When cubic CaO(100)/cubic SiC2N4(100) is calculated with r2SCAN+rVV10, the minimum distance across the interface d_min is 1.65 Å and the potential step due to the interface dipole is -4.75 eV.
When P63/mmc Ti(10-11) on Cmcm CaPtO3(110) is calculated with r2SCAN+rVV10, the minimum distance across the interface d_min is 1.84 Å and the potential step due to the interface dipole is -1.27 eV.